| Crystal | Symmetry | System | Method | WF [eV] |
|---|---|---|---|---|
| CoNiB2 | P21/m | (110) surface, no spin | r²SCAN | 5.22 |
| (100)-oriented Ga3Pt9Er2 surface | Cmcm | - | r²SCAN | 4.53 |
| Rh3Al | I4/mmm | (111) surface | r²SCAN | 4.62 |
| (10-11)-oriented epsilon-Fe2N-type V2C surface | - | - | r²SCAN | 3.17 |